Calculated properties

β-silicon nitride (space group P6_3/m, No. 176), substitutional antimony on the silicon site, charge 0, spin 1/2, about Cs symmetry, nucleus: N with 3 Si at 1.71 to 1.74 Å, 4.54 Å from the atom with the most spin, mean of 2 alike by hybrid DFT (HSE06) (remark: this charge is never the stable one) → nitrogen-14 hyperfine interaction tensor eigenvalue closest to zero 4.42 MHz, ¹⁴N A-tensor eigenvalue of intermediate magnitude 4.50 MHz, largest-magnitude principal component of the nitrogen-14 hyperfine interaction 5.73 MHz, part of the ¹⁴N hyperfine constant a_iso due to core-electron spin polarization -0.22 MHz
wurtzite aluminum nitride, substitutional arsenic on the aluminum site, charge +1, spin 1/2, about Cs symmetry, nucleus: N with 3 Al at 1.90 to 1.94 Å and 1 As at 1.94 Å, 3.32 Å from the atom with the most spin, mean of 2 alike by hybrid DFT (HSE06) (remark: this charge is never the stable one) → nitrogen-14 hyperfine interaction tensor eigenvalue closest to zero 49.0 MHz, ¹⁴N A-tensor eigenvalue of intermediate magnitude 49.2 MHz, largest-magnitude principal component of the nitrogen-14 hyperfine interaction 72.4 MHz, part of the ¹⁴N hyperfine constant a_iso due to core-electron spin polarization -6.70 MHz